polar orthorhombic HfO2 in Pca2_1, Lu substituting for Hf, charge +1, spin 1, about C1 symmetry, nucleus: O with 3 Hf at 2.05 to 2.29 Å, 2.36 Å from the atom with the most spin by DD-PBE0 on HSE06 geometries (remark: a lower, rearranged state exists; the electron may be partly the host's own) -> isotropic ¹⁷O hyperfine constant A_iso -18.2 MHz, anisotropic part b of the ¹⁷O hyperfine interaction (A∥ = a_iso + 2b) -24.4 MHz, CQ(¹⁷O) -5.07 MHz, N↑ − N↓ in the atom's Voronoi cell 0.300 electrons